Simulation summary

Compound & Symmetry & Theory & Lowest zone-centre optic mode frequency (negative when imaginary) [cm⁻¹] \\
\hline
Sc5Sb4Se & I4/m & PET-OMat-S (machine-learned potential) & 63.62 \\